the aqueous equilibrium [Fe(C3H4N2)(H2O)5]³⁺ + C3H4N2 ⇌ [Fe(C3H4N2)2(H2O)4]³⁺ + H2O, ligand, in any protonation state: imidazole by LC-ωPBE-D3(BJ)/SMD//B3LYP-D4 with no outer waters (remark: the same calculation in ωB97M-V/SMD missed its lab check; the method's mean absolute error on like measurements is 8.8 log units) -> log K for binding at 25 °C 7.3
bare α-Al2O3(0001), ordered monolayer of the amine C4H11N (R-NH2 → RNH2*, R = butyl), 5.11 molecules per nm², 1 per cell by rev-vdW-DF2 (remark: not checked against measurements) -> grafting energy per molecule from the vapour onto the ungrafted surface (favourable when negative) -1.73 eV, monolayer formation energy per unit area from the uncoated surface and the gas (negative if favourable) -8.8 eV/nm²
AlN in the flat-layer P6_3/mmc-type hexagonal structure (planarity imposed), 8.33% of cation sites occupied by La, +3% biaxial strain relative to the wurtzite phase's (0001) plane, one Al44La4N48 SQS cell by r²SCAN+rVV10 (remark: not checked against measurements) -> total energy difference with respect to the wurtzite-phase film 264.5 meV per formula unit
O-vacancy defect near the interface of an amorphous SiO2 film on amorphous InGaZnO4 (model #2), 1.8 Å into the amorphous SiO2 from interface 1, total charge 0, reaction: Si-Si + H2 → Si-H + H-Si by r²SCAN+rVV10 (remark: one path at one site in one model; not checked against measurements) -> forward activation energy 1.55 eV, reverse energy barrier 3.39 eV, energy change of the reaction (products minus reactants) -1.84 eV
Re3N (P-6m2, no. 187), r2SCAN-relaxed structure by r²SCAN + Boltzmann transport with a constant mean free path (remark: not checked against measurements) -> [ρ(B) − ρ(0)]/ρ(0) (orbital, B ⊥ J, mean of three axes, Bλ = 100 T nm) 0.19 %, [ρ(B) − ρ(0)]/ρ(0) (orbital, B ⊥ J, mean of three axes, Bλ = 1000 T nm) 8.8 %, orbital Δρ∥/ρ0 averaged over three axes at Bℓ = 100 T·nm 0.049 %, orbital Δρ∥/ρ0 averaged over three axes at Bℓ = 1000 T·nm 2.3 %
a-Si2N2O with mixed termination (1.7 NH2 + 3.4 OH + 3.4 NH per nm²), reaction O-H* + SiH3Cl → O-SiH3* + HCl, supercell area of 1.18 nm² by ωB97M-V//r²SCAN+rVV10 with a CCSD(T) cluster correction (remark: r2SCAN+rVV10 missed its lab check on barriers; its edge-sharing tetrahedra may be unusually reactive; one patch of a glass that a learned potential made; the slab has a lower form) -> transition-state level, with the zero of energy at the separated reactants 0.26 eV
single Nb atom on freestanding monolayer 1H-WSe2 with a V_W defect, at the site of strongest binding by r²SCAN+rVV10 (remark: the spin state depends on the k-mesh) -> Hirshfeld-partitioned spin magnetization on Nb 0.07 μB, total spin moment M_tot 1 μB
amorphous SiO2 with 4.1 OH per nm², reaction O-H* + Ru(EtCp)(dmpd) → O-Ru(EtCp)* + Hdmpd (Ru(EtCp)(dmpd) = (2,4-dimethylpentadienyl)(ethylcyclopentadienyl)ruthenium) at a full inhibitor layer of butylphosphonic acid (bound by BuPO3H2 + OH* → PC4H10O3* + H2O; 3.4 per nm²), 1.45 nm² cell by HSE06-D3(BJ)//r²SCAN+rVV10 (remark: not checked against measurements; from a constrained structure, not a true saddle; one patch of a glass that a learned potential made; the slab has a lower form) -> transition-state level, with the zero of energy at the separated reactants 3.12 eV, activation barrier from the adsorbed state 3.98 eV, transition-state energy difference between the inhibited and uninhibited surfaces (inhibited − uninhibited, each at its best site) 3.68 eV